Calculated properties

| Crystal | Symmetry | System | Method | Remark | Zero phonon line (hole capture at charge 0) [eV] | Relaxation energy (hole capture at charge 0) [eV] | Mean phonon energy (hole capture at charge 0) [meV] | Lower bound on the Huang Rhys factor (hole capture at charge 0) | Classical barrier to nonradiative capture (hole capture at charge 0) [eV] | Emission peak if radiative (hole capture at charge 0) [eV] |
|---|---|---|---|---|---|---|---|---|---|---|
| ordered Sc₀.₁₂₅Al₀.₈₇₅N | Cm | Hf substituting for Al, chemically ordered alloy, 2a site, 4 N neighbors, mean bond length 1.91 Å | DD-RSH-CAM | a lower state may be missing; this method missed its lab check on levels | 5.29 | 0.99 | 72 | 13.8 | 4.67 | 4.30 |
| yttrium aluminum nitride YAl₃N₄ | Cm | Ru substituting for Y, ordered phase of the alloy | hybrid DFT (HSE06) | - | 2.14 | 0.65 | 76 | 8.5 | 0.84 | 1.48 |